DFT results

1T-HfTe2 (P-3m1) by r2SCAN+rVV10 => absorptive part of the interband relative permittivity at 0.5 eV 0.03, absorptive part of the interband relative permittivity at 0.75 eV 0.07, absorptive part of the interband relative permittivity at 1 eV 7.0, absorptive part of the interband relative permittivity at 1.25 eV 16, absorptive part of the interband relative permittivity at 1.5 eV 25, absorptive part of the interband relative permittivity at 2 eV 13
TaNb2Ru5B2 (P4/mbm) by DFT (r2SCAN) => absorptive part of the interband relative permittivity at 0.5 eV 2.4, absorptive part of the interband relative permittivity at 0.75 eV 4.4, absorptive part of the interband relative permittivity at 1 eV 13, absorptive part of the interband relative permittivity at 1.25 eV 23, absorptive part of the interband relative permittivity at 1.5 eV 25, absorptive part of the interband relative permittivity at 2 eV 30
Ag₅Zn₆Al (C2/m) by DFT (r2SCAN) => absorptive part of the interband relative permittivity at 3 eV 8.8, absorptive part of the interband relative permittivity at 5 eV 3.0
Sc₄Ni₃Ru (P4/mmm) by DFT (r2SCAN) => absorptive part of the interband relative permittivity at 0.5 eV 62, absorptive part of the interband relative permittivity at 0.75 eV 45, absorptive part of the interband relative permittivity at 1 eV 26, absorptive part of the interband relative permittivity at 1.25 eV 13, absorptive part of the interband relative permittivity at 1.5 eV 11, absorptive part of the interband relative permittivity at 2 eV 8.7
Ta₂FeCo₃ (R3̄m) by DFT (r2SCAN) => absorptive part of the interband relative permittivity at 0.5 eV 109, absorptive part of the interband relative permittivity at 0.75 eV 76, absorptive part of the interband relative permittivity at 1 eV 47, absorptive part of the interband relative permittivity at 1.25 eV 37, absorptive part of the interband relative permittivity at 1.5 eV 34, absorptive part of the interband relative permittivity at 2 eV 28
Sc8Ru2Zn (Imm2) by DFT (r2SCAN) => absorptive part of the interband relative permittivity at 0.5 eV 50, absorptive part of the interband relative permittivity at 0.75 eV 33, absorptive part of the interband relative permittivity at 1 eV 23, absorptive part of the interband relative permittivity at 1.25 eV 24, absorptive part of the interband relative permittivity at 1.5 eV 26, absorptive part of the interband relative permittivity at 2 eV 21
Ca₃Mg₂Cu₇ (R3̄m) by DFT (r2SCAN) => absorptive part of the interband relative permittivity at 0.5 eV 153, absorptive part of the interband relative permittivity at 0.75 eV 60, absorptive part of the interband relative permittivity at 1 eV 26, absorptive part of the interband relative permittivity at 1.25 eV 13, absorptive part of the interband relative permittivity at 1.5 eV 7.4, absorptive part of the interband relative permittivity at 2 eV 6.2
La₄Bi₂PSe (P2/m) by r2SCAN+rVV10 => absorptive part of the interband relative permittivity at 3 eV 9.9, absorptive part of the interband relative permittivity at 5 eV 8.5
MgHfZn₁₁ (C2/m) by DFT (r2SCAN) => absorptive part of the interband relative permittivity at 0.5 eV 55, absorptive part of the interband relative permittivity at 0.75 eV 44, absorptive part of the interband relative permittivity at 1 eV 42, absorptive part of the interband relative permittivity at 1.25 eV 35, absorptive part of the interband relative permittivity at 1.5 eV 34, absorptive part of the interband relative permittivity at 2 eV 38
LaAuSi (P6₃/mmc) by DFT (r2SCAN) => absorptive part of the interband relative permittivity at 3 eV 12, absorptive part of the interband relative permittivity at 5 eV 9.4
Rh2AuAl8 (C2/m) by DFT (r2SCAN) => absorptive part of the interband relative permittivity at 0.5 eV 61, absorptive part of the interband relative permittivity at 0.75 eV 44, absorptive part of the interband relative permittivity at 1 eV 33, absorptive part of the interband relative permittivity at 1.25 eV 30, absorptive part of the interband relative permittivity at 1.5 eV 24, absorptive part of the interband relative permittivity at 2 eV 22
W₄Rh₅Zn (P4/mmm) by DFT (r2SCAN) => absorptive part of the interband relative permittivity at 3 eV 22, absorptive part of the interband relative permittivity at 5 eV 13
NbCu₃Zn₂ (P4/mmm) by DFT (r2SCAN) => absorptive part of the interband relative permittivity at 3 eV 17, absorptive part of the interband relative permittivity at 5 eV 9.4
SrLa₅Ag₆ (Cmmm) by DFT (r2SCAN) => absorptive part of the interband relative permittivity at 0.5 eV 49, absorptive part of the interband relative permittivity at 0.75 eV 32, absorptive part of the interband relative permittivity at 1 eV 24, absorptive part of the interband relative permittivity at 1.25 eV 15, absorptive part of the interband relative permittivity at 1.5 eV 11, absorptive part of the interband relative permittivity at 2 eV 11
LaPt4B (P6/mmm) by DFT (r2SCAN) => absorptive part of the interband relative permittivity at 0.5 eV 69, absorptive part of the interband relative permittivity at 0.75 eV 39, absorptive part of the interband relative permittivity at 1 eV 32, absorptive part of the interband relative permittivity at 1.25 eV 35, absorptive part of the interband relative permittivity at 1.5 eV 27, absorptive part of the interband relative permittivity at 2 eV 23
Ta₄Rh₅Ir₄ (I4/m) by DFT (r2SCAN) => absorptive part of the interband relative permittivity at 3 eV 28, absorptive part of the interband relative permittivity at 5 eV 14
LaIrGa (P63/mmc) by DFT (r2SCAN) => absorptive part of the interband relative permittivity at 3 eV 14, absorptive part of the interband relative permittivity at 5 eV 7.0
Sc₄RuInGa₂ (R3̄m) by DFT (r2SCAN) => absorptive part of the interband relative permittivity at 3 eV 18, absorptive part of the interband relative permittivity at 5 eV 8.8
Ba₅Zn₄Al (P4/mmm) by DFT (r2SCAN) => absorptive part of the interband relative permittivity at 0.5 eV 45, absorptive part of the interband relative permittivity at 0.75 eV 34, absorptive part of the interband relative permittivity at 1 eV 27, absorptive part of the interband relative permittivity at 1.25 eV 16, absorptive part of the interband relative permittivity at 1.5 eV 13, absorptive part of the interband relative permittivity at 2 eV 14
PdAu₅Bi₄ (I4) by DFT (r2SCAN) => absorptive part of the interband relative permittivity at 0.5 eV 144, absorptive part of the interband relative permittivity at 0.75 eV 90, absorptive part of the interband relative permittivity at 1 eV 63, absorptive part of the interband relative permittivity at 1.25 eV 43, absorptive part of the interband relative permittivity at 1.5 eV 30, absorptive part of the interband relative permittivity at 2 eV 22
LiScPdIn (F-43m) by DFT (r2SCAN) => absorptive part of the interband relative permittivity at 0.5 eV 12, absorptive part of the interband relative permittivity at 0.75 eV 3.3, absorptive part of the interband relative permittivity at 1 eV 2.0, absorptive part of the interband relative permittivity at 1.25 eV 2.4, absorptive part of the interband relative permittivity at 1.5 eV 7.6, absorptive part of the interband relative permittivity at 2 eV 18
Y₃Al₂Si₄ (C2/m) by DFT (r2SCAN) => absorptive part of the interband relative permittivity at 0.5 eV 73, absorptive part of the interband relative permittivity at 0.75 eV 51, absorptive part of the interband relative permittivity at 1 eV 41, absorptive part of the interband relative permittivity at 1.25 eV 35, absorptive part of the interband relative permittivity at 1.5 eV 31, absorptive part of the interband relative permittivity at 2 eV 22
Ti₄Ga₂CO (P3̄m1) by DFT (r2SCAN) => absorptive part of the interband relative permittivity at 0.5 eV 62, absorptive part of the interband relative permittivity at 0.75 eV 47, absorptive part of the interband relative permittivity at 1 eV 37, absorptive part of the interband relative permittivity at 1.25 eV 32, absorptive part of the interband relative permittivity at 1.5 eV 27, absorptive part of the interband relative permittivity at 2 eV 21
Y₄AuAl₃ (P4/mmm) by DFT (r2SCAN) => absorptive part of the interband relative permittivity at 3 eV 15, absorptive part of the interband relative permittivity at 5 eV 4.5
Ta₅Rh (C2/m) by DFT (r2SCAN) => absorptive part of the interband relative permittivity at 3 eV 16, absorptive part of the interband relative permittivity at 5 eV 13
SmNi₂As₂ (I4/mmm) by DFT (r2SCAN) => absorptive part of the interband relative permittivity at 0.5 eV 41, absorptive part of the interband relative permittivity at 0.75 eV 39, absorptive part of the interband relative permittivity at 1 eV 33, absorptive part of the interband relative permittivity at 1.25 eV 22, absorptive part of the interband relative permittivity at 1.5 eV 19, absorptive part of the interband relative permittivity at 2 eV 15
ScTiFeCo (F4̄3m) by DFT (r2SCAN) => absorptive part of the interband relative permittivity at 0.5 eV 23, absorptive part of the interband relative permittivity at 0.75 eV 33, absorptive part of the interband relative permittivity at 1 eV 35, absorptive part of the interband relative permittivity at 1.25 eV 32, absorptive part of the interband relative permittivity at 1.5 eV 26, absorptive part of the interband relative permittivity at 2 eV 22
ThCr2Si2-type PrCo2Si2 (I4/mmm) by DFT (r2SCAN) => absorptive part of the interband relative permittivity at 0.5 eV 46, absorptive part of the interband relative permittivity at 0.75 eV 26, absorptive part of the interband relative permittivity at 1 eV 21, absorptive part of the interband relative permittivity at 1.25 eV 14, absorptive part of the interband relative permittivity at 1.5 eV 13, absorptive part of the interband relative permittivity at 2 eV 12
CaPt₆Ga₄ (P6̄m2) by DFT (r2SCAN) => absorptive part of the interband relative permittivity at 0.5 eV 88, absorptive part of the interband relative permittivity at 0.75 eV 55, absorptive part of the interband relative permittivity at 1 eV 32, absorptive part of the interband relative permittivity at 1.25 eV 23, absorptive part of the interband relative permittivity at 1.5 eV 25, absorptive part of the interband relative permittivity at 2 eV 19
Pd₄Pt₄Bi (I4/mmm) by DFT (r2SCAN) => absorptive part of the interband relative permittivity at 3 eV 12, absorptive part of the interband relative permittivity at 5 eV 5.0
Pd₂Pt₄Ag (C2/m) by DFT (r2SCAN) => absorptive part of the interband relative permittivity at 3 eV 10, absorptive part of the interband relative permittivity at 5 eV 4.6
La₂Zn₄AlSi₃ (P4̄m2) by DFT (r2SCAN) => absorptive part of the interband relative permittivity at 3 eV 18, absorptive part of the interband relative permittivity at 5 eV 7.4